Calculated properties

We ran SevenNet-0 (machine-learned potential) on cubic Sc6SiGeC2 (Fm-3m, cubic) and found that its bulk modulus B is 99 GPa.
When trigonal CoNiCuAl3 (P3m1, trigonal) (biaxially strained by -0.8% in the (11-20) plane) is calculated with DFT-r2SCAN, the D(E) averaged from about 0.2 eV below to about 0.2 eV above E_F is 0.394 states/eV per atom, the Drude ħω_p (rms average over x, y and z) is 4.989 eV, the ρ_0λ averaged over transport directions is 12.05 10⁻¹⁶ Ω m², the strain-induced change in total energy is 1.703 meV atom⁻¹ and the average in-plane stress (tensile positive) is -2.890 GPa.
We ran DFT-PBEsol on cubic SiAsN (P2_13, cubic) and found that its CBM effective mass is 0.27 m_e.
When trigonal HfV2S3Se3 (P3m1, trigonal) (lattice fixed to that of HfSn2S3Se3) is calculated with rev-vdW-DF2, the D(E) averaged from about 0.2 eV below to about 0.2 eV above E_F is 0.774 states/eV per atom, the spin polarization ratio near the Fermi energy is 85.34 % and the largest local magnetic moment (spin contribution) is 1.373 μ_B.